B2 RhMg; HSE (remark: not checked against measurements); G/A (ballistic) across (001): 0.945 ×10¹⁵ S/m²; G/A (ballistic) across (110): 0.948 ×10¹⁵ S/m²; G/A (ballistic) across (111): 0.981 ×10¹⁵ S/m²; mean ballistic G/A, averaged over all planes: 0.955 ×10¹⁵ S/m²
hexagonal close-packed Os, at the r2SCAN equilibrium geometry; r²SCAN; G/A (ballistic) across (0001): 1.43 ×10¹⁵ S/m²; G/A (ballistic) across (10-10): 1.12 ×10¹⁵ S/m²; G/A (ballistic) across (11-20): 1.18 ×10¹⁵ S/m²; G/A (ballistic) across (10-11): 1.33 ×10¹⁵ S/m²